HSE06 (relaxed in HSE06) run on Cl dopant at the O site of amorphous Ga-Zn-O with cation ratio Ga:Zn = 2:1, at an O site originally bonded to Ga at 1.94 Å, Zn at 1.97 Å, Zn at 1.98 Å, Ga at 2.13 Å (remark: a learned potential made the glass; not checked against measurements; one site in one model) finished: incorporation energy of ½Cl2 into the O vacancy (initial charge 0, final charge +1, Fermi energy at the CBM, negative if exothermic) = -1.72 eV, incorporation energy of ½Cl2 into the O vacancy (initial charge +2, final charge +1, Fermi energy at the CBM, negative if exothermic) = -2.50 eV